rev-vdW-DF2 predicts that the reaction Ru(C2H5)Cp(CO)* → Ru(C2H5)(Cp)* + CO* on Ru(10-15) (remark: the barrier may be far too high, as the path may not begin at the reactant's lowest pose) has a stretched Ru-C bond length in the TS geometry (bond breaking) of 2.45 Å, a ν_imag of the transition state (magnitude, slab frozen) of 177 cm⁻¹, a net Bader charge of the adsorbate at the transition state of -0.72 e and a change in forward activation energy on including zero-point energy of -0.03 eV.